DFT results

r2SCAN+rVV10 predicts that a single Ir atom adsorbed on Cu(100) has a shortest distance to an Cu atom at the transition state of the lowest-barrier hop of 2.30 angstrom, a zTS − z_top(clean) for the lowest-barrier hop of 1.67 angstrom, a Bader charge in the transition state (TS) of the easiest hop of -0.41 e and an unsigned Hirshfeld spin moment of the adatom in the transition state for the easiest hop of 1.24 μB.